Computed values

hybrid DFT (HSE06) gives monoclinic TaIrO4 (001) (C2/m) (12.7 Å thick film) a calculated direct gap E_g,dir of 1.853 eV. r2SCAN+D3(BJ)-ATM+SOC gives the (110) surface of TaRu5Si4 (P4/mmm) (4.1 Å film) (remark: doubtful: it includes the strain energy of another functional's geometry) a surface energy γ of 2.41 J/m^2. SCAN+rVV10 predicts that Mo3IrPtAl3 (R3) has a DOS within ~0.4 eV of E_F of 0.773 states/eV per atom. DFT (PBEsol) predicts that half-Heusler HfRhAs has a B_0 of 169 GPa. hybrid DFT (HSE06) gives Se at the Sc position in wolframite-type scandium tantalate (P2/c) (site fraction 1/4) (remark: doubtful: it includes the strain energy of another functional's geometry) a ΔE_sub of 10.90 eV. hybrid DFT (HSE06) gives a (001) film of Sr2Sn (roughly 10 Å in thickness, outermost Sr sites occupied by Ca) a calculated E_g of 0.60 eV. optB88-vdW predicts that tetragonal Ta8Pt (100) (I4/mmm) (4.8 Å thick film) has a calculated E_g of 0.00 eV. PBEsol+DMFT predicts that tetragonal V2Ni9Ga (P4/mmm) has a highest long-lived on-site d-electron moment in the paramagnetic (PM) phase of 0.469 μB and a largest instantaneous d-shell magnetic moment of 1.918 μB. DFT (LDA) predicts that Ga at the Sn position in tetragonal Fe2MnSnN (P4/mmm) (doped with 25% gallium) (remark: doubtful) has a DOS within ~0.4 eV of E_F of 1.179 states/eV per atom, a spin polarization ratio near the Fermi energy of -2.76 % and a net μ_spin per cell of 0.648 μB. DFT (r2SCAN) predicts that Ge at the Al position (site 2 of 2) in tetragonal Zn3Al2Sn3N8 (P-4) (site fraction 1/4) has a ΔE_sub of 2.97 eV. r2SCAN+D3(BJ) predicts that a neutral Te vacancy in HfSnS2Te2 (P-3m1) (24-atom cell) has a DOS within ~0.4 eV of E_F of 0.301 states/eV per atom. DFT (r2SCAN) gives tetragonal Sc2LiGa2 (P4/mbm) a calculated E_g of 0.00 eV.